Calculations on a surface Pt atom (bonded to 9 Pt, and to Cl of the adsorbate; level with the adsorbate-free surface's top heavy atom; one of 3 alike) beside reacted Si2Cl6 (split into Cl3Si (on Pt), Cl2Si (on Pt) and Cl (on Pt)) on bare Pt(111) (coverage 0.94 per nm²) with RPBE ΔSCF on r²SCAN+rVV10 geometries (remark: its lab check passed, but had no case like this; other products may be lower) yield a Pt 4f7/2 core-level binding energy relative to EF (calibrated against one experimental peak) of 70.96 eV and a Pt 4f7/2 core-level shift with respect to the substrate line of -0.11 eV.